Computed values

At the rev-vdW-DF2 level, Re_ad on free-standing ML 2H-MoS<sub>2</sub> (remark: the same atoms are lower as another defect; such values missed their lab check) shows a (1-/0) CTL above the VBM of 1.43 eV, a (1-/0) CTL below the CBM of 0.30 eV and an absolute (0/-1) transition level (vacuum level = 0) of -4.73 eV. According to HISS, an aluminum-on-arsenic antisite (Al<sub>As</sub>) in zinc blende AlAs (F-43m) (M<sub>tot</sub> = 3 μ_B at q = +1, M<sub>tot</sub> = 2 μ_B at q = 0) (remark: this method missed its lab check) has a (0/1+) CTL above the VBM of 0.94 eV and a (0/1+) CTL below the CBM of 1.43 eV. At the HISS level, the vacancy–hydrogen complex (V<sub>C</sub>–H<sub>i</sub>) in 4H-SiC (quasi-cubic C site, spin moment 1 μB in charge state 0 and 0 μB in charge state -1) (remark: this method missed its lab check) shows a (1-/0) CTL above the VBM of 3.03 eV and a (1-/0) CTL below the CBM of 0.65 eV. According to hybrid DFT (HSE06), the hydrogen interstitial (H<sub>i</sub>) in zinc blende CdTe (M<sub>tot</sub> = 1 μ_B at q = 0, M<sub>tot</sub> = 0 μ_B at q = -1) (remark: one charge is never the lowest (negative U)) has a (1-/0) CTL above the VBM of 0.88 eV and a (1-/0) CTL below the CBM of 0.63 eV. According to dielectric-dependent range-separated hybrid r²SCAN, monolayer puckered SnS (free-standing) containing Se_S (remark: the defect holds the carrier little better than the perfect sheet does; one charge is never the lowest in HSE06 (negative U); an unsure charge correction; such values missed their lab check) has a (1+/2+) CTL above the VBM of 0.34 eV, a (1+/2+) CTL below the CBM of 2.75 eV and an absolute (+2/+1) transition level (vacuum level = 0) of -5.33 eV. According to HISS, the aluminum–arsenic complex (Al<sub>Si</sub>–As<sub>Si</sub>) in low quartz (SiO<sub>2</sub>) (M<sub>tot</sub> = 0 μ_B at q = 0, M<sub>tot</sub> = 1 μ_B at q = -1) (remark: one charge is never the lowest (negative U); this method missed its lab check) has a (1-/0) CTL above the VBM of 6.53 eV and a (1-/0) CTL below the CBM of 2.44 eV. According to G₀W₀@r²SCAN + r²SCAN+rVV10 relaxation energies, an iridium-on-molybdenum substitution (Ir<sub>Mo</sub>) in 2H-MoTe<sub>2</sub> (remark: spin-orbit coupling matters here, and is left out; less sure for a partly filled d or f shell; not converged with the cell's size; not checked against measurements) has a (0/1+) CTL above the VBM of 0.45 eV. At the hybrid DFT (HSE06) level, O on F's site next to a vacancy of F in CaF2 (Fm-3m) (in its lowest form at each charge) (remark: not checked against measurements) shows a (1-/0) CTL above the VBM of 8.23 eV, a pressure derivative of the (0/-1) level position above the valence-band maximum of 32 meV/GPa and a pressure coefficient of E<sub>C</sub> − ε(0/-1) of 44 meV/GPa. At the DFT (r2SCAN) level, the oxygen–hydrogen complex (O<sub>N</sub>–H<sub>i</sub>) in wurtzite AlN (P6<sub>3</sub>mc) (M<sub>tot</sub> = 1 μ_B at q = +1, M<sub>tot</sub> = 0 μ_B at q = 0) (remark: one charge is never the lowest (negative U); this method missed its lab check) shows a (0/1+) CTL above the VBM of 0.97 eV and a (0/1+) CTL below the CBM of 3.93 eV. According to r²SCAN+rVV10, Fe on N's site in free-standing monolayer h-BN (remark: such values missed their lab check) has a (1+/2+) CTL above the VBM of -1.89 eV, an absolute (+2/+1) transition level (vacuum level = 0) of -7.93 eV, a (0/1+) CTL above the VBM of 1.16 eV, an absolute (+1/0) transition level (vacuum level = 0) of -4.88 eV, a (1-/0) CTL above the VBM of 4.04 eV and an absolute (0/-1) transition level (vacuum level = 0) of -2.00 eV. According to hybrid DFT (HSE06), Ge on P's site in InAl3P4 (P-43m) (an ordered alloy) (remark: the host's gap may be too narrow; not checked against measurements) has a (0/1+) CTL above the VBM of 0.28 eV, a (0/1+) CTL below the CBM of 2.12 eV, a (1-/0) CTL above the VBM of 0.77 eV and a (1-/0) CTL below the CBM of 1.63 eV. According to r²SCAN with HSE06 band edges, a cerium-on-beryllium substitution (Ce<sub>Be</sub>) in wurtzite BeO (P6<sub>3</sub>mc) (remark: less sure for a partly filled d or f shell; the host's gap may be too narrow; not checked against measurements) has a (0/1+) CTL above the VBM of 7.33 eV, a (0/1+) CTL below the CBM of 2.23 eV, a (1-/0) CTL above the VBM of 8.49 eV and a (1-/0) CTL below the CBM of 1.07 eV. According to DFT (r2SCAN), a vacancy of C next to interstitial H in C (Fd-3m) (net spin 1 μB at charge 0 and 2 μB at charge -1) (remark: may be a broken-symmetry spin state; this method missed its lab check) has a (1-/0) CTL above the VBM of 1.90 eV and a (1-/0) CTL below the CBM of 2.46 eV. According to r²SCAN with HSE06 band edges, La on C's site in Si2CN4 (Aea2) (remark: less sure for a partly filled d or f shell; an unsure finite-size correction; a charge may not be stable; the host's gap may be too narrow; this method missed its lab check) has a (1+/2+) CTL above the VBM of 1.73 eV and a (1+/2+) CTL below the CBM of 4.04 eV. At the DD-RSH-CAM level, a niobium-on-aluminum substitution (Nb<sub>Al</sub>) in ordered Sc<sub>0.125</sub>Al<sub>0.875</sub>N (Cm) (chemically ordered alloy, 2a site, 4 N neighbors, mean bond length 1.91 Å) (remark: less sure for a partly filled d or f shell) shows a (1+/2+) CTL above the VBM of 3.27 eV, a (1+/2+) CTL below the CBM of 2.73 eV, a (0/1+) CTL above the VBM of 3.98 eV, a (0/1+) CTL below the CBM of 2.03 eV, a (1-/0) CTL above the VBM of 5.40 eV and a (1-/0) CTL below the CBM of 0.61 eV. According to HISS, the lanthanum–vacancy complex (La<sub>Al</sub>–V<sub>O</sub>) in alpha-Al<sub>2</sub>O<sub>3</sub> (R-3c) (spin-polarized, total moment 0 μB at charge state +2 and 1 μB at charge state +1, not the lowest-energy structure but a metastable one at charge state +2) (remark: this method missed its lab check) has a (1+/2+) CTL above the VBM of 4.53 eV and a (1+/2+) CTL below the CBM of 4.92 eV. According to r²SCAN+rVV10 with HSE06 band edges, interstitial As in stibnite Sb2S3 (Pnma) (remark: a lower state may be missing; a charge may not be stable; an unsure finite-size correction) has a (3+/5+) CTL above the VBM of 0.19 eV and a (3+/5+) CTL below the CBM of 1.64 eV. At the hybrid DFT (HSE06) level, a carbon-on-oxygen substitution (C<sub>O</sub>) in hexagonal La<sub>2</sub>O<sub>3</sub> (P-3m1) (spin-polarized, total moment 0 μB at charge state +6 and 1 μB at charge state +5, not the lowest-energy structure but a metastable one at charge state +5) (remark: it has rearranged away from the named sites; one charge is never the lowest (negative U); an unsure charge correction) shows a (5+/6+) CTL above the VBM of 3.45 eV and a (5+/6+) CTL below the CBM of 1.79 eV. At the DD-RSH-CAM level, a carbon-on-aluminum substitution (C<sub>Al</sub>) in ordered Ga<sub>0.875</sub>Al<sub>0.125</sub>As (F-43m) (ordered alloy) (remark: spin-orbit coupling matters here, and is left out; this method missed its lab check) shows a (0/1+) CTL above the VBM of 1.14 eV, a (0/1+) CTL below the CBM of 0.57 eV, a (1-/0) CTL above the VBM of 1.40 eV and a (1-/0) CTL below the CBM of 0.31 eV. At the DD-r²SCAN level, a zirconium-on-yttrium substitution (Zr<sub>Y</sub>) in bixbyite Y<sub>2</sub>O<sub>3</sub> (at the Y site with 6 O neighbors (average distance 2.28 Å), spin moment 1 μB in the 0 charge state and 0 μB in the -1 charge state, with the 0 charge state in a metastable structure) shows a (1-/0) CTL above the VBM of 6.08 eV and a (1-/0) CTL below the CBM of 0.74 eV. According to DD-r²SCAN, the silicon–vacancy complex (Si<sub>Hf</sub>–V<sub>O</sub>) in ordered Hf<sub>0.5</sub>Zr<sub>0.5</sub>O<sub>2</sub> (Pc) (2Hf+1Zr-coordinated O site (mean 2.11 Å), net spin polarization 1 μB in the +1 charge state and 0 μB in the 0 charge state, +1 state taken in its metastable configuration) (remark: it has rearranged away from the named sites; one charge is never the lowest (negative U)) has a (0/1+) CTL above the VBM of 3.20 eV and a (0/1+) CTL below the CBM of 3.13 eV. According to r²SCAN with HSE06 band edges, Ni on Sc's site in cubic Sc2O3 (Ia-3) (on the 8a site with 6 O neighbours at a mean 2.12 Å) (remark: less sure for a partly filled d or f shell; the host's gap may be too narrow; this method missed its lab check) has a (0/1+) CTL above the VBM of 1.72 eV, a (0/1+) CTL below the CBM of 3.98 eV, a (1-/0) CTL above the VBM of 1.96 eV, a (1-/0) CTL below the CBM of 3.73 eV, a (3-/1-) CTL above the VBM of 5.28 eV and a (3-/1-) CTL below the CBM of 0.41 eV. According to hybrid DFT (HSE06), an iron-on-yttrium substitution (Fe<sub>Y</sub>) in rhombohedral YOF (remark: less sure for a partly filled d or f shell; a charge may not be stable; the carriers may be the host's own; the host's gap may be too narrow; this method missed its lab check) has a (2+/3+) CTL above the VBM of 0.13 eV, a (2+/3+) CTL below the CBM of 6.51 eV, a (1+/2+) CTL above the VBM of 0.66 eV and a (1+/2+) CTL below the CBM of 5.98 eV. According to hybrid DFT (HSE06), an adatom of Al on the S face of free-standing Janus 2H-MoSSe monolayer (remark: depends on the cell's size; such values missed their lab check) has a (0/1+) CTL above the VBM of 1.60 eV, a (0/1+) CTL below the CBM of 0.51 eV, an absolute (+1/0) transition level (vacuum level = 0) of -4.47 eV, a (1-/0) CTL above the VBM of 2.30 eV, a (1-/0) CTL below the CBM of -0.19 eV and an absolute (0/-1) transition level (vacuum level = 0) of -3.77 eV.